Calculated properties

Crystal & System & Method & Remark & Result \\
\hline
wurtzite AlN with Sc on 16.7% of the cation sites & stress-free, one quasi-random Al40Sc8N48 cell, uniform polarization reversal through the layered hexagonal structure & r²SCAN+rVV10 & - & spontaneous polarization (half the charge switched along c) 123.4 μC/cm²; mean travel of the anions relative to the cations 1.127 Å; effective charge of an anion over its travel -2.99 e \\
w-Al$_{0.67}$Sc$_{0.33}$N:B with B at 16.7% of cation sites & (0001) film at -3% biaxial strain, one quasi-random Al24Sc16B8N48 cell, uniform polarization reversal through the layered hexagonal structure & LDA & - & spontaneous polarization (half the charge switched along c) 119.1 μC/cm² \\
w-AlN:Y with Y at 25% of cation sites & stress-free, one quasi-random Al36Y12N48 cell, uniform polarization reversal through the layered hexagonal structure & PBEsol & - & spontaneous polarization (half the charge switched along c) 111.0 μC/cm² \\
w-GaN:B with B at 16.7% of cation sites & (0001) film at 0% biaxial strain, one quasi-random Ga40B8N48 cell, uniform polarization reversal through the layered hexagonal structure & r²SCAN+rVV10 & - & spontaneous polarization (half the charge switched along c) 142.1 μC/cm²; mean travel of the anions relative to the cations 1.233 Å; effective charge of an anion over its travel -2.96 e \\
w-AlN & stress-free, uniform polarization reversal through the layered hexagonal structure & LDA & - & spontaneous polarization (half the charge switched along c) 136.0 μC/cm² \\
w-AlN:B with B at 8.33% of cation sites & (0001) film at -2% biaxial strain, one quasi-random Al44B4N48 cell, uniform polarization reversal through the layered hexagonal structure & LDA & - & spontaneous polarization (half the charge switched along c) 150.1 μC/cm² \\
w-ZnO:Mg with Mg at 33.3% of cation sites & stress-free, one quasi-random Zn32Mg16O48 cell, uniform polarization reversal through the layered hexagonal structure & r²SCAN+rVV10 & - & spontaneous polarization (half the charge switched along c) 82.5 μC/cm²; mean travel of the anions relative to the cations 1.206 Å; effective charge of an anion over its travel -2.00 e \\
wurtzite ZnO with Mg on 33.3% of the cation sites & (0001) film at 0% biaxial strain, one quasi-random Zn32Mg16O48 cell, uniform polarization reversal through the layered hexagonal structure & r²SCAN+rVV10 & - & spontaneous polarization (half the charge switched along c) 82.5 μC/cm²; mean travel of the anions relative to the cations 1.206 Å; effective charge of an anion over its travel -2.00 e \\
w-AlN:Y with Y at 16.7% of cation sites & stress-free, one quasi-random Al40Y8N48 cell, uniform polarization reversal through the layered hexagonal structure & LDA & - & spontaneous polarization (half the charge switched along c) 120.6 μC/cm² \\
w-GaN:Sc with Sc at 50% of cation sites & (0001) film at -2% biaxial strain, one quasi-random Ga24Sc24N48 cell, uniform polarization reversal through the layered hexagonal structure & r²SCAN+rVV10 & - & spontaneous polarization (half the charge switched along c) 114.6 μC/cm²; mean travel of the anions relative to the cations 1.200 Å; effective charge of an anion over its travel -2.98 e \\
w-GaN:Sc with Sc at 25% of cation sites & (0001) film at -1% biaxial strain, one quasi-random Ga36Sc12N48 cell, uniform polarization reversal through the layered hexagonal structure & r²SCAN+rVV10 & - & spontaneous polarization (half the charge switched along c) 126.1 μC/cm²; mean travel of the anions relative to the cations 1.263 Å; effective charge of an anion over its travel -2.96 e \\
w-AlN:Gd with Gd at 16.7% of cation sites & (0001) film at +1% biaxial strain, one quasi-random Al40Gd8N48 cell, uniform polarization reversal through the layered hexagonal structure & PBEsol & - & spontaneous polarization (half the charge switched along c) 114.9 μC/cm² \\
wurtzite AlN doped with Sc (50% of all cation sites), with the dopants filling adjacent c-planes in sequence & stress-free, Al24Sc24N48 cell, uniform polarization reversal through the layered hexagonal structure & LDA & - & spontaneous polarization (half the charge switched along c) 111.5 μC/cm² \\
w-GaN:Y with Y at 16.7% of cation sites & (0001) film at -2% biaxial strain, one quasi-random Ga40Y8N48 cell, uniform polarization reversal through the layered hexagonal structure & PBEsol & - & spontaneous polarization (half the charge switched along c) 130.0 μC/cm² \\
w-Al$_{0.75}$Sc$_{0.25}$N:Y with Y at 8.33% of cation sites & (0001) film at +3% biaxial strain, one quasi-random Al32Sc12Y4N48 cell, uniform polarization reversal through the layered hexagonal structure & r²SCAN+rVV10 & - & spontaneous polarization (half the charge switched along c) 87.9 μC/cm²; mean travel of the anions relative to the cations 0.843 Å; effective charge of an anion over its travel -3.12 e \\
w-AlN:Sc with Sc at 41.7% of cation sites & (0001) film at +3% biaxial strain, one quasi-random Al28Sc20N48 cell, uniform polarization reversal through the layered hexagonal structure & PBEsol & - & spontaneous polarization (half the charge switched along c) 52.1 μC/cm² \\
w-AlN:Sc with Sc at 25% of cation sites & (0001) film at -1% biaxial strain, one quasi-random Al36Sc12N48 cell, uniform polarization reversal through the layered hexagonal structure & r2SCAN & - & spontaneous polarization (half the charge switched along c) 123.1 μC/cm² \\
wz-Ga$_{0.75}$Sc$_{0.25}$N with O impurities on 12.5% of anion lattice sites, compensated by vacancies on 4.17% of cation lattice sites & stress-free, one quasi-random Ga34Sc12N42O6 cell, uniform polarization reversal through the layered hexagonal structure & LDA & - & spontaneous polarization (half the charge switched along c) 111.6 μC/cm² \\
w-AlN:Y with Y at 16.7% of cation sites & (0001) film at +2% biaxial strain, one quasi-random Al40Y8N48 cell, uniform polarization reversal through the layered hexagonal structure & PBEsol & - & spontaneous polarization (half the charge switched along c) 107.9 μC/cm² \\
w-Al$_{0.75}$Sc$_{0.25}$N:Y with Y at 16.7% of cation sites & (0001) film at -3% biaxial strain, one quasi-random Al28Sc12Y8N48 cell, uniform polarization reversal through the layered hexagonal structure & LDA & - & spontaneous polarization (half the charge switched along c) 118.8 μC/cm² \\
wurtzite AlN with Zn on 12.5% of the cation sites and compensating vacancies on 4.17% of the N sites & stress-free, one quasi-random Al42Zn6N46 cell, uniform polarization reversal through the layered hexagonal structure & r2SCAN & - & spontaneous polarization (half the charge switched along c) 123.4 μC/cm² \\
wurtzite Al0.67Sc0.33N with Ga on 8.33% of the cation sites & (0001) film at +3% biaxial strain, one quasi-random Al28Sc16Ga4N48 cell, uniform polarization reversal through the layered hexagonal structure & r2SCAN & - & spontaneous polarization (half the charge switched along c) 90.1 μC/cm² \\
w-GaN:Y with Y at 16.7% of cation sites & stress-free, one quasi-random Ga40Y8N48 cell, uniform polarization reversal through the layered hexagonal structure & r²SCAN+rVV10 & - & spontaneous polarization (half the charge switched along c) 120.6 μC/cm²; mean travel of the anions relative to the cations 1.234 Å; effective charge of an anion over its travel -2.99 e \\
w-ZnO & stress-free, uniform polarization reversal through the layered hexagonal structure & LDA & - & spontaneous polarization (half the charge switched along c) 88.3 μC/cm² \\
w-GaN:Y with Y at 33.3% of cation sites & (0001) film at -1% biaxial strain, one quasi-random Ga32Y16N48 cell, uniform polarization reversal through the layered hexagonal structure & LDA & - & spontaneous polarization (half the charge switched along c) 113.6 μC/cm² \\
B-doped wurtzite AlN (16.7% of cations replaced), dopants in full columns along [0001] & stress-free, Al40B8N48 cell, uniform polarization reversal through the layered hexagonal structure & PBEsol & - & spontaneous polarization (half the charge switched along c) 139.7 μC/cm² \\
w-Al$_{0.67}$Sc$_{0.33}$N:Y with Y at 8.33% of cation sites & (0001) film at -2% biaxial strain, one quasi-random Al28Sc16Y4N48 cell, uniform polarization reversal through the layered hexagonal structure & PBEsol & - & spontaneous polarization (half the charge switched along c) 113.2 μC/cm² \\
w-ZnO:Mg with Mg at 50% of cation sites & stress-free, one quasi-random Zn24Mg24O48 cell, uniform polarization reversal through the layered hexagonal structure & PBEsol & - & spontaneous polarization (half the charge switched along c) 80.6 μC/cm² \\
polar orthorhombic (Pca21) HfO2 & (001) film at +3% biaxial strain, uniform polarization reversal through the tetragonal structure & r2SCAN & not checked against measurements; the tetragonal structure is no minimum here, so the path may pass by others & spontaneous polarization (half the charge switched along c) 38.0 μC/cm² \\
w-Al$_{0.67}$Sc$_{0.33}$N:Ga with Ga at 16.7% of cation sites & (0001) film at +3% biaxial strain, one quasi-random Al24Sc16Ga8N48 cell, uniform polarization reversal through the layered hexagonal structure & PBEsol & - & spontaneous polarization (half the charge switched along c) 87.7 μC/cm² \\
w-AlN:Sc with Sc at 37.5% of cation sites & stress-free, one quasi-random Al30Sc18N48 cell, uniform polarization reversal through the layered hexagonal structure & r²SCAN+rVV10 & - & spontaneous polarization (half the charge switched along c) 107.9 μC/cm²; mean travel of the anions relative to the cations 1.037 Å; effective charge of an anion over its travel -3.03 e \\
w-Al$_{0.67}$Sc$_{0.33}$N:Ga with Ga at 16.7% of cation sites & stress-free, one quasi-random Al24Sc16Ga8N48 cell, uniform polarization reversal through the layered hexagonal structure & LDA & - & spontaneous polarization (half the charge switched along c) 112.6 μC/cm² \\